Calculated properties

- MgRu2Ta (P4/mmm, No. 123): DFT-PBEsol elastic constant C13 108.6 GPa, elastic constant C33 253.8 GPa, elastic constant C44 80.38 GPa, polycrystalline Poisson's ratio ν (Hill average) 0.282, longitudinal wave velocity of the polycrystalline aggregate 5.267 km/s, polycrystalline shear wave velocity 2.902 km/s
- AlB2P2Sb (P3m1, No. 156): PET-OMAD-S (machine-learned potential) compression modulus 105 GPa
- CoCuSrZn (R3m, No. 160): DFT (r2SCAN) V/N 20.8 A^3/atom
- Br4HgPbTl2 (C2/m, No. 12), -1.5% biaxial strain in the (100) plane: DFT (r2SCAN) V/N 34.3 A^3/atom
- Ba2MgSeO6 (Fm-3m): TASK theoretical direct band gap 2.239 eV
- Au5Cd (P-62m, No. 189), on the lattice of Au5Zn: DFT (LDA) near-Fermi-level density of states (DOS, window half-width ≈ 0.2 eV) 0.258 states/eV per atom
- Lu4Sn3PbO14 (R-3m): DFT-PBEsol V/N 12.7 A^3/atom
- Cu2Mn3Zn3 (Immm, No. 71): SevenNet-l3i5 (machine-learned potential) Hill shear modulus 41.84 GPa, VRH-averaged elastic modulus E 111.8 GPa, polycrystalline Poisson's ratio ν (Hill average) 0.336, longitudinal wave velocity of the polycrystalline aggregate 4.686 km/s, polycrystalline shear wave velocity 2.327 km/s, elastic-constant Debye temperature TD 329.7 K
- InSr2Te4Y (P2/m, No. 10): hybrid DFT (HSE06) theoretical direct band gap 0.974 eV
- CH3Br (P2_1/c, No. 14), on the lattice of CH3Cl: rVV10 (remark: doubtful) hole eff. mass (directional harmonic avg.) 2.502 m_0
- AuNi2Pd9 (P4/mmm, No. 123): DFT (r2SCAN) near-Fermi-level density of states (DOS, window half-width ≈ 0.4 eV) 1.168 states/eV per atom, spin polarization near EF -47.77 %, largest single-site spin moment (m_max) 1.122 Bohr magnetons
- PtCo2Ni2Si10 (R3m): DFT (LDA) V/N 13.1 A^3/atom